We ran r2SCAN ΔSCF on r2SCAN+rVV10 geometries on a surface Hf atom (bonded to 6 O, and to O of the adsorbate; 1.3 Å below the adsorbate-free surface's top heavy atom) beside intact adsorbed CF3COOH on bare monoclinic HfO2(-111) (coverage 0.76 per nm²) (remark: its lab check passed, but had no case like this; its calibration, in a metal, may not carry over; at best metastable, as a reacted form is lower; a bond of the surface opens; less sure for a transition metal in a compound) and found that its binding energy Eb of the hafnium 4f7/2 level with respect to the vacuum level of the surface without adsorbates (calibrated to one measured line) is 21.72 eV.